Calculated properties

PBEsol gives the (10-10) surface of Hf3CN2 [P6322] (4.7 Å film) a surface energy σ of 3.3 J/m^2.
rigid-ion Morse (force field) predicts that the (111) surface of Li2 O1 [Fm-3m] (10.6 Å film) has a surface energy σ of 0.7 J/m^2.
PBE gives the (11-20) surface of C1 Ge1 Si1 Sn1 [P3m1] (3.7 Å film) a surface energy σ of 0.7 J/m^2.
PET-OMAD-S (machine-learned potential) predicts that the (100) surface of IrNiSi2 [Pmn21] (3.5 Å film) has a surface energy σ of 2.0 J/m^2.